First-principles data

At the PBEsol level, KMgNiO6I [P312] (+3.6% biaxial strain in the (0001) plane, other dimensions held) (remark: doubtful) shows a directionally averaged hole effective mass (harmonic mean) of 8.160 mₑ.
At the PBEsol level, a nanosheet of ordered HfSe1.5S0.5 (uniaxially strained by +1.6% along a shortest lattice vector) shows a directionally averaged hole effective mass (harmonic mean) of 0.188 mₑ, an E(ε) − E(0) of 1.901 meV per atom and a σ2D (uniaxial, tensile positive) of 1.128 N/m.
At the SCAN level, Sr2ZrPbO6 [Pmm2] (remark: doubtful) shows a directionally averaged hole effective mass (harmonic mean) of 1.980 mₑ.
At the r²SCAN level, chalcopyrite AgGaSe2 [I-42d] shows a directionally averaged hole effective mass (harmonic mean) of 0.223 mₑ.
At the GLLB-SC level, Mg3F2Br4 [I4/mmm, No. 139] (+2.4% biaxial strain parallel to (001)) shows a directionally averaged hole effective mass (harmonic mean) of 1.497 mₑ.
At the PBEsol level, Al2GaIn3N6 [P3m1, No. 156] (-3% [0001] uniaxial strain) shows a directionally averaged hole effective mass (harmonic mean) of 0.399 mₑ, an E(ε) − E(0) of 8.759 meV per atom and a uniaxial stress (tension positive) of -6.754 GPa.
According to LDA, CaTiO2Se [Pmm2] (remark: doubtful) has a directionally averaged hole effective mass (harmonic mean) of 1.735 mₑ.
According to WC, InScYN3 [C2/m, No. 12] (at p = 16 GPa) has a directionally averaged hole effective mass (harmonic mean) of 0.552 mₑ.
At the PBE level, ScNbO4 (scandium niobate) [Cmmm, No. 65] shows a directionally averaged hole effective mass (harmonic mean) of 2.173 mₑ, a Voigt–Reuss–Hill shear modulus of 90.14 GPa and a VRH-averaged elastic modulus E of 232.3 GPa.
At the r²SCAN level, ScInSi2O7 [C2, No. 5] shows a directionally averaged hole effective mass (harmonic mean) of 2.435 mₑ.
According to r²SCAN, Al3Sc2B3N8 [Pm, No. 6] has a directionally averaged hole effective mass (harmonic mean) of 1.365 mₑ.
According to PBEsol, ordered Sn0.5Ge0.25Si0.25O2 [Cmm2, No. 35] has a directionally averaged hole effective mass (harmonic mean) of 1.480 mₑ.
At the LAK level, InSbSe2Te [R3m, No. 160] shows a directionally averaged hole effective mass (harmonic mean) of 0.503 mₑ.
According to PBE, Ti3N2O3 [Cmc2_1, No. 36] has a directionally averaged hole effective mass (harmonic mean) of 1.802 mₑ.
According to r2SCAN+D3(BJ), chalcopyrite zinc germanium phosphide [I-42d, No. 122] (+1.5% [001] uniaxial strain) has a directionally averaged hole effective mass (harmonic mean) of 0.211 mₑ. As measured, unstrained ZnGeP2 (I-42d) has a hole mass of 0.5 m_e (260 to 430 K, transport).
At the PBEsol level, SnY2SiO7 [Cm, No. 8] (fixed Y2GeSiO7 cell) shows a directionally averaged hole effective mass (harmonic mean) of 3.713 mₑ.
At the PBE level, TiHf2O6 [P-3m1, No. 164] shows a directionally averaged hole effective mass (harmonic mean) of 0.711 mₑ.
According to PBEsol, anatase-type tin dioxide ((001) in-plane biaxial strain of +2.4%, no out-of-plane cell relaxation) (remark: doubtful) has a directionally averaged hole effective mass (harmonic mean) of 3.015 mₑ.
According to r²SCAN, Sn3CO8 [C2] has a directionally averaged hole effective mass (harmonic mean) of 3.003 mₑ, a Voigt–Reuss–Hill shear modulus of 48.14 GPa and a VRH-averaged elastic modulus E of 128.3 GPa.
At the PBEsol level, ordered PbHf0.5Zr0.5O3 [P4mm, No. 99] shows a directionally averaged hole effective mass (harmonic mean) of 0.560 mₑ.
According to r2SCAN+rVV10, GeO [P4/nmm] has a directionally averaged hole effective mass (harmonic mean) of 1.349 mₑ.
At the PBE+D3(BJ) level, ordered W0.75Mo0.25S2 [Imm2, No. 44] (+1% [100] uniaxial strain) shows a directionally averaged hole effective mass (harmonic mean) of 0.645 mₑ, an E(ε) − E(0) of 1.174 meV per atom and a uniaxial stress (tension positive) of 2.260 GPa.
At the PBEsol level, Sr2ZrSnO6 [P4/m] shows a directionally averaged hole effective mass (harmonic mean) of 1.125 mₑ.
According to PBEsol, GeSi2O6 [C222, No. 21] (remark: doubtful) has a directionally averaged hole effective mass (harmonic mean) of 3.015 mₑ.